Crystal & Case & Method & Remark & Distance from the attacked Ge to the leaving Se [Å] & Distance from the attacked Ge to the molecule's attacking H [Å] & Distance from the molecule's attacking H to the transferred H [Å] & Distance from the leaving Se to the transferred H [Å] \\
\hline
glassy GeSe & reaction Ge-Se + H2 → Ge-H + H-Se of one molecule with one Ge-Se bond, at one 2.48 Å bond picked for a low transition state, with the attacked Ge bonded to 2 Se and 2 Ge, and the leaving Se to 2 Ge at an angle of 86° to the bond, in the product & r2SCAN+rVV10 & a learned potential made the glass; other bonds change too & 3.64 & 1.55 & 4.07 & 1.48 \\
amorphous GeSe2 & reaction Ge-Se + H2 → Ge-H + H-Se of one molecule with one Ge-Se bond, at one 2.56 Å bond picked for a low transition state, with the attacked Ge bonded to 2 Se, and the leaving Se to 2 Ge at an angle of 111° to the bond, at the transition state & r2SCAN+rVV10 & a learned potential made the glass; other bonds change too; the highest of 2 saddles; a higher saddle may lie on the way & 4.60 & 2.62 & 0.76 & 2.66 \\